{"formula": "monoclinic hafnium dioxide", "case": "defect pair of a Sn dopant on a Hf site and a Ti dopant on a Hf site (Sn_{Hf}–Ti_{Hf}), charge +1, spin 1/2, about C1 symmetry, nucleus: Ti with 7 O at 1.89 to 2.24 Å, part of the defect, 2.06 Å from the atom with the most spin", "xc": "DD-PBE0 on HSE06 geometries", "∫(ρ↑ − ρ↓) dV over the atom's Voronoi cell [electrons]": -0.035}
{"formula": "HfZrO4", "sg": "Pc", "case": "La on Hf's site next to Ta on Hf's site, polar orthorhombic phase, Hf and Zr in alternate (001) planes, charge -1, spin 1/2, about C1 symmetry, nucleus: Hf with 7 O at 2.04 to 2.27 Å, 5.11 Å from the atom with the most spin", "xc": "PBEsol on HSE06 geometries", "∫(ρ↑ − ρ↓) dV over the atom's Voronoi cell [electrons]": 0.001}
{"formula": "4H-SiC", "sg": "P63mc", "case": "Mg on Si's site next to Si on C's site, 4H polytype, charge -1, spin 1/2, on the quasi-cubic site of C and the quasi-cubic site of Si, about C3v symmetry, nucleus: C with 4 Si at 1.87 to 1.89 Å, 5.8 Å from the atom with the most spin, mean of 6 alike", "xc": "r²SCAN on HSE06 geometries", "∫(ρ↑ − ρ↓) dV over the atom's Voronoi cell [electrons]": 0.003}
{"formula": "α-germanium", "case": "C–vacancy pair (C_{Ge}–V_{Ge}), at the measured lattice, charge -3, spin 1/2, about Cs symmetry, nucleus: Ge with 4 Ge at 2.45 Å, 6.43 Å from the atom with the most spin, mean of 3 alike", "xc": "HSE06", "∫(ρ↑ − ρ↓) dV over the atom's Voronoi cell [electrons]": 0.008, "s-orbital spin population in the atom's PAW sphere [electrons]": 0.001, "local p-channel spin population (PAW-sphere projection) [electrons]": 0.005}
{"formula": "monoclinic zirconium oxide", "sg": "P21/c", "case": "defect pair of an Al dopant on a Zr site and H at an interstitial site (Al_{Zr}–H_{i}), charge -1, spin 1/2, about C1 symmetry, nucleus: Zr with 7 O at 2.07 to 2.32 Å, 3.32 Å from the atom with the most spin", "xc": "DD-PBE0 on HSE06 geometries", "remark": "this charge is never the stable one", "∫(ρ↑ − ρ↓) dV over the atom's Voronoi cell [electrons]": 0.078}
{"formula": "diamond cubic Si", "sg": "Fd-3m", "case": "Zn on Si's site next to interstitial Co, charge 0, spin 1/2, about Cs symmetry, nucleus: Si with 4 Si at 2.36 to 2.39 Å and 1 Co at 2.84 Å, 2.84 Å from the atom with the most spin", "xc": "DD-PBE0 on HSE06 geometries", "remark": "the ground state is unsure; may be spin-contaminated", "∫(ρ↑ − ρ↓) dV over the atom's Voronoi cell [electrons]": 0.001}
{"formula": "cubic diamond (carbon)", "case": "substitutional In (In_{C}), charge 0, spin 1/2, about C3v symmetry, nucleus: C with 4 C at 1.52 to 1.54 Å, 3.66 Å from the atom with the most spin, mean of 3 alike", "xc": "r²SCAN on HSE06 geometries", "∫(ρ↑ − ρ↓) dV over the atom's Voronoi cell [electrons]": 0.011}